Computed values

crystal, symmetry, system, method, remark, E_f [eV]
YGaGe, "P3m1, trigonal", "neutral missing Ge atom (VGe), relative to the pure elements, supercell of 24 atoms", r²SCAN-L, doubtful: it includes the strain energy of another functional's geometry, 0.67
MgHgI2, "P63/mmc, hexagonal", "neutral missing I atom (VI), relative to the pure elements, supercell of 32 atoms", PET-OMat-S (machine-learned potential), -, 3.08
Ca2YAgSe4, "P2/m, monoclinic", "neutral missing Ca atom (VCa) (site 2 of 2), relative to the pure elements, supercell of 32 atoms", HSE06, doubtful: it includes the strain energy of another functional's geometry, 5.77
InGaAl2N4, "Amm2, orthorhombic", "neutral antisite In on the Ga sublattice (InGa), relative to the pure elements, supercell of 32 atoms", r²SCAN, -, 1.10
In4GaAl2As7, R3m, "neutral Ga-on-In antisite (site 4 of 4), 42-atom cell, from the pure elements", PBEsol, -, -0.28
Ni6GaAl5, Cmmm, "neutral Al vacancy (site 3 of 3), 36-atom cell, from the pure elements", r²SCAN, -, 2.82
In3Ga4AlAs8, "Cm, monoclinic", "neutral missing In atom (VIn) (site 2 of 3), relative to the pure elements, supercell of 32 atoms", PBEsol, doubtful, 2.93
Pd5In, R32, "neutral Pd vacancy (next to 3 In and 9 Pd), 24-atom cell, Pd-rich", PBEsol, -, 1.07
Ga6As5Sb, P3m1, "neutral As vacancy (site 1 of 5), 36-atom cell, from the pure elements", PBEsol, doubtful, 2.32
In3Ga3SeTe5, "Cm, monoclinic", "neutral antisite Ga on the In sublattice (GaIn) (site 1 of 3), relative to the pure elements, supercell of 36 atoms", PET-MAD-S 1.6+D3(BJ) (machine-learned potential), -, 0.06
HfV6P4, "P-6m2, hexagonal", "neutral antisite vanadium on the P sublattice (9-fold site), relative to the pure elements, supercell of 33 atoms", MACE-MPA-0 (machine-learned potential), -, 3.86
CoGa4Al, I4/mcm, "neutral Ga vacancy, 24-atom cell, from the pure elements", LDA, doubtful: it includes the strain energy of another functional's geometry, 0.94
V2Rh9Al, "P4/mmm, tetragonal", "neutral missing vanadium atom (Va_V), relative to the pure elements, supercell of 48 atoms", PBEsol, doubtful, 3.94
Mg14InBi, "P-6m2, hexagonal", "neutral missing Mg atom (VMg) (next to 12 Mg), relative to the pure elements, supercell of 48 atoms", HSE06, doubtful: it includes the strain energy of another functional's geometry, 0.75
V6IrAu, "Pm-3, cubic", "neutral antisite Au on the vanadium sublattice (Au_V), relative to the pure elements, supercell of 32 atoms", PET-OMAD-S (machine-learned potential), -, 1.01
Nb2Te, "P4/nmm, tetragonal", "neutral missing Nb atom (VNb) (13-fold site), Te-rich limit, 24-atom supercell", HSE06+D3(BJ), doubtful: it includes the strain energy of another functional's geometry, 1.98
Zn4S3Te, P-4m2, "neutral S vacancy (site 2 of 2), 32-atom cell, from the pure elements", r²SCAN, doubtful: it includes the strain energy of another functional's geometry, 4.00
Mo4Co3, Cmmm, "neutral Co-on-Mo antisite (14-fold site), 28-atom cell, Co-rich", PBEsol, -, 0.42
NbCuAl2, "P4/mmm, tetragonal", "neutral missing Al atom (VAl), relative to the pure elements, supercell of 32 atoms", r²SCAN+SOC, doubtful: it includes the strain energy of another functional's geometry, 2.75
RbNaSe, "P4/nmm, tetragonal", "neutral O interstitial (O_i), relative to the pure elements, supercell of 24 atoms", WC, doubtful: it includes the strain energy of another functional's geometry, -0.88
CoPdO3, "R-3, rhombohedral", "neutral missing Pd atom (VPd), relative to the pure elements, supercell of 40 atoms", PBEsol, -, -0.07
Sc4In3AlN8, "Pm, monoclinic", "neutral antisite Al on the In sublattice (AlIn) (site 1 of 3), relative to the pure elements, supercell of 32 atoms", r²SCAN, -, -2.34
Mo5RuIrAl, "Pmm2, orthorhombic", "neutral missing Mo atom (VMo) (site 1 of 3), relative to the pure elements, supercell of 32 atoms", r²SCAN+SOC, doubtful: it includes the strain energy of another functional's geometry, 2.90
CaTi2O4-type MgCr2O4, -, "neutral missing O atom (VO) (next to 4 Cr), relative to the pure elements, supercell of 42 atoms", r²SCAN+rVV10, not the ground state, 5.70